diamond-cubic Ge, (Si_Ge + N_Ge) complex, at the measured lattice, charge 0, spin 1/2, about Cs symmetry, nucleus: Ge with 3 Ge at 2.44 to 2.45 Å, with the most spin by PBEsol on HSE06 geometries (remark: the isotropic part lacks core polarization) -> isotropic component of the germanium-73 hyperfine tensor -88.2 MHz, ⁷³Ge axial hyperfine parameter b (defined by A∥ = a + 2b) -14.4 MHz
rutile GeO2 in #136, Ga_Ge defect, charge 0, spin 1/2, about Cs symmetry, nucleus: Ge with 6 O at 1.83 to 1.97 Å, 1.97 Å from the atom with the most spin by DD-PBE0 on HSE06 geometries (remark: the isotropic part lacks core polarization) -> isotropic component of the germanium-73 hyperfine tensor 6.87 MHz, ⁷³Ge axial hyperfine parameter b (defined by A∥ = a + 2b) 0.25 MHz
zinc-blende SiGe in F-43m, Hg on Si's site, an ordered alloy, charge -1, spin 1/2, about Cs symmetry, nucleus: Ge with 4 Si at 2.40 to 2.41 Å, 3.82 Å from the atom with the most spin, mean of 2 alike by HSE (remark: sensitive to the k-mesh; the isotropic part lacks core polarization) -> isotropic component of the germanium-73 hyperfine tensor -8.53 MHz, ⁷³Ge axial hyperfine parameter b (defined by A∥ = a + 2b) -2.14 MHz